formula  case  functional  remark  net Bader charge of the tungsten atom in the ground state [e]  Bader charge of W with the core hole (hole charge included) [e]  adsorbate's uptake of Bader electrons in response to core ionisation (overstates the charge transfer)
bare (110)-oriented tungsten surface  W atom (in C5O5W; bonded to 5 C, and to 3 W of the surface) of reacted W(CO)6 (split into C5O5W (on W) and CO (on W)), θ = 0.88 nm⁻²  r2SCAN on r2SCAN+rVV10 geometries  other products may be lower  1.23  0.82  1.08